DFT results

[r2SCAN+rVV10] Pca2_1 HfO2 (100) slab in vacuum (6 cation layers), polar along c, 1 × (2 N in place of 3 O) on each face of the 25 Å² cell (remark: not checked against measurements; the k-mesh can miss a band edge): electron affinity (from the bulk band edge, mean of both faces) = 2.87 eV
[r2SCAN+rVV10] a single Mo adatom on Ta(110) with Al in a quarter of its top layer (remark: not checked against measurements; the added element's arrangement is assumed): hopping diffusion barrier in the easiest direction = 1.288 eV, barrier for exchange with a surface atom = 1.576 eV
[DFT (r2SCAN)] amorphous phase of In-Ga-Zn-O with 5:1:3 cation stoichiometry, Ga atom (bonded to 4 O; 2.44 Å from the defect) at interstitial H (charge +1; as a hydroxyl; nearest metals Ga at 2.4 Å, Zn at 2.5 Å, Zn at 2.6 Å, Zn at 3.1 Å and Ga at 3.2 Å) (remark: such values missed their lab check; a learned potential made the glass; includes a lasting rearrangement of the glass): quadrupole coupling C_Q of ⁷¹Ga = 12.4 MHz, field-gradient asymmetry η = 0.45
[hybrid DFT (HSE06)] alpha-quartz silica (P3_221), substitutional tin on the silicon site next to substitutional fluorine on the oxygen site, charge 0, spin 1/2, about C1 symmetry, nucleus: F with 1 Si at 1.58 Å, part of the defect, 2.9 Å from the atom with the most spin (remark: in a test radical the isotropic part was over 25% off the all-electron value): isotropic ¹⁹F hyperfine coupling a = 4.60 MHz, axial ¹⁹F hyperfine coupling b (A∥ = a + 2b) = 1.14 MHz